| Formula | System | Functional | Remark | Result |
|---|---|---|---|---|
| cleavage by OH⁻ in water of the Si–N bond of a corner SiF-NH unit in the silicon nitride cage cluster Si4(NH)6 with its remaining corners capped by H | 3 additional explicit H₂O, etchant at 1 mol L⁻¹, associative reaction path | ωB97M-V/SMD//B3LYP-D4 | this method missed its lab check; ωB97M-V's Si-N barriers are far below those from measured etch rates | ΔG‡(25 °C, largest rise from reactants or any earlier minimum) 51.0 kJ/mol; log10(k_Eyring/s⁻¹) per bond at 25 °C with 1 mol/L etchant 3.9; log10 k_Eyring (second order, per bond, k in L mol⁻¹ s⁻¹, dilute limit, 25 °C) 3.9 |
| wet-etch reaction in which aqueous HF2⁻ breaks the Si-Si bond of silicon modeled as a Si(SiH3)2(OH)-SiH3 cluster | 6 additional explicit H₂O, etchant at 1 mol L⁻¹, associative reaction path | ωB97M-V/SMD//B3LYP-D4 | this method missed its lab check | ΔG‡(25 °C, largest rise from reactants or any earlier minimum) 84.8 kJ/mol; log10(k_Eyring/s⁻¹) per bond at 25 °C with 1 mol/L etchant -2.1; log10 k_Eyring (second order, per bond, k in L mol⁻¹ s⁻¹, dilute limit, 25 °C) -2.1 |
| the aqueous cleavage of the Zr-O bond of Zr(OH)3-OZr(OH)3 (a cluster model of ZrO2) by Cl⁻ | 3 further explicit waters, etchant at 1 mol/L, a path on which the metal first binds the new group | LC-ωPBE-D3(BJ)/SMD//B3LYP-D4 | this method missed its lab check; the metal has fewer neighbors than in many solids, so may react far more easily than its film; the metal may hold too few waters; ωB97M-V's barriers on metals are below measured ones; forms with a further bridge, which can be much lower, were left out | ΔG‡(25 °C, largest rise from reactants or any earlier minimum) 53.2 kJ/mol; log10(k_Eyring/s⁻¹) per bond at 25 °C with 1 mol/L etchant 3.5 |
| OH⁻ attack on a WO2(OH)-OWO2OH cluster representing WO3 with W–O bond rupture in aqueous medium | 1 further explicit water, etchant at 1 mol/L, hydrolysis | r²SCAN-D4/SMD//B3LYP-D4 | this method missed its lab check; the metal has fewer neighbors than in many solids, so may react far more easily than its film; the metal may hold too few waters; with so few waters the separated reactants lie too high, so the etchant seems too reactive; ωB97M-V's barriers on metals are below measured ones; forms with a further bridge, which can be much lower, were left out | ΔG‡(25 °C, largest rise from reactants or any earlier minimum) 11.5 kJ/mol; log10(k_Eyring/s⁻¹) per bond at 25 °C with 1 mol/L etchant 10.8 |
| the aqueous cleavage of the Si-N bond of Si(OH)3-NH2 (a cluster model of silicon nitride) by water | 4 further explicit waters, in pure water, an alternative to the lowest path found, associative path | r²SCAN-D4/SMD//B3LYP-D4 | this method missed its lab check; ωB97M-V's Si-N barriers are far below those from measured etch rates | ΔG‡(25 °C, largest rise from reactants or any earlier minimum) 35.0 kJ/mol |
| aqueous cleavage of the Si-N bond of Si(OSi(OH)3)(OH)2-NHSiH3 (a cluster model of nitride with silica on it) by water | competing associative path, not the lowest found, 3 extra explicit waters, pure water | PBE0-D3(BJ)/SMD//B3LYP-D4 | this method missed its lab check; ωB97M-V's Si-N barriers are far below those from measured etch rates | ΔG‡(25 °C, largest rise from reactants or any earlier minimum) 81.7 kJ/mol |
| Si–Ge oxidation by H2O2(aq) in SiGe modeled as the Si(SiH3)2(OH)-GeH3 cluster | 3 extra explicit H2O, [etchant] = 1 M, multistep oxidation pathway | PBE0-D3(BJ)/SMD//B3LYP-D4 | this method missed its lab check; ωB97M-V's barriers for Ge and SiGe are far above those from measured etch rates | ΔG‡(25 °C, largest rise from reactants or any earlier minimum) 82.9 kJ/mol; log10(k_Eyring/s⁻¹) per bond at 25 °C with 1 mol/L etchant -1.7 |
| aqueous oxidation of the Si-Si bond of SiH2-SiH2 in the ring SiH2(SiH2)4 (a cluster model of amorphous silicon) by HO2⁻ | 3 extra explicit H2O, [etchant] = 1 M, multistep oxidation pathway | r²SCAN-D4/SMD//B3LYP-D4 | this method missed its lab check | ΔG‡(25 °C, largest rise from reactants or any earlier minimum) 26.5 kJ/mol; log10(k_Eyring/s⁻¹) per bond at 25 °C with 1 mol/L etchant 8.1 |
| B–F bond cleavage in [B(OH)F2-F]⁻ by OH⁻ in aqueous solution | 3 additional explicit waters, etchant concentration 1 mol/L, direct mechanism with no adduct formation, alternative to the lowest-energy path located | LC-ωPBE-D3(BJ)/SMD//B3LYP-D4 | this method missed its lab check; continuum solvation is poor at so high a charge | ΔG‡(25 °C, largest rise from reactants or any earlier minimum) 141.9 kJ/mol |
| aqueous cleavage of the Si-O bond of SiH-O at a corner of the cage Si4O6, whose other corners bear H (a cluster model of hydrogen silsesquioxane) by HF | 3 additional explicit H₂O, etchant at 1 mol L⁻¹, associative reaction path | r²SCAN-D4/SMD//B3LYP-D4 | this method missed its lab check | ΔG‡(25 °C, largest rise from reactants or any earlier minimum) 35.1 kJ/mol; log10(k_Eyring/s⁻¹) per bond at 25 °C with 1 mol/L etchant 6.6 |
| HF2⁻ attack on a SiH2(OH)-Ge(GeH3)3 cluster representing SiGe with Si–Ge bond rupture in aqueous medium | 3 additional explicit H₂O, etchant at 1 mol L⁻¹, associative reaction path | r²SCAN-D4/SMD//B3LYP-D4 | this method missed its lab check; ωB97M-V's barriers for Ge and SiGe are far above those from measured etch rates | ΔG‡(25 °C, largest rise from reactants or any earlier minimum) 46.1 kJ/mol; log10(k_Eyring/s⁻¹) per bond at 25 °C with 1 mol/L etchant 4.7 |
| oxidation of the Si-Si bond in the silicon cluster model SiH2(SiH3)-SiH3 by Br2 in aqueous solution | one-step oxidation, [etchant] = 1 M, 3 extra explicit H2O | ωB97M-V/C-PCM//B3LYP-D4 | this method missed its lab check; a lower path may exist | ΔG‡(25 °C, largest rise from reactants or any earlier minimum) 87.9 kJ/mol; log10(k_Eyring/s⁻¹) per bond at 25 °C with 1 mol/L etchant -2.6 |
| the aqueous cleavage of the Si-N bond of Si(OH)3-NHSiH3 (a cluster model of silicon nitride) by water (helped by NH3) | 3 further explicit waters, etchant at 1 mol/L, associative path | PBE0-D3(BJ)/SMD//B3LYP-D4 | this method missed its lab check; ωB97M-V's Si-N barriers are far below those from measured etch rates | ΔG‡(25 °C, largest rise from reactants or any earlier minimum) 60.3 kJ/mol; log10(k_Eyring/s⁻¹) per bond at 25 °C with 1 mol/L etchant 2.2 |
| Zr–O bond cleavage in Zr(OH)2F-OZr(OH)3 (a cluster model of ZrO2) by HF in aqueous solution | 3 additional explicit waters, etchant concentration 1 mol L⁻¹, via initial coordination of the entering ligand to the metal, not the lowest route located | r²SCAN-D4/SMD//B3LYP-D4 | this method missed its lab check; the metal has fewer neighbors than in many solids, so may react far more easily than its film; the metal may hold too few waters; ωB97M-V's barriers on metals are below measured ones; forms with a further bridge, which can be much lower, were left out | ΔG‡(25 °C, largest rise from reactants or any earlier minimum) 43.8 kJ/mol |
| the aqueous cleavage of the Si-F bond of Si(OH)3-F by water | 3 further explicit waters, in pure water, an alternative to the lowest path found, associative path | r²SCAN-D4/SMD//B3LYP-D4 | this method missed its lab check | ΔG‡(25 °C, largest rise from reactants or any earlier minimum) 68.0 kJ/mol |
| Ga–N bond rupture by aqueous H3PO4 attack on the [Ga(OH)3–NH2]⁻ cluster used to model GaN in alkali | with 3 extra explicit water molecules and 1 M etchant, route where the new group first attaches to the metal | ωB97M-V/C-PCM//B3LYP-D4 | this method missed its lab check; the metal has fewer neighbors than in many solids, so may react far more easily than its film; the metal may hold too few waters; ωB97M-V's barriers on metals are below measured ones | ΔG‡(25 °C, largest rise from reactants or any earlier minimum) 21.5 kJ/mol; log10(k_Eyring/s⁻¹) per bond at 25 °C with 1 mol/L etchant 9.0 |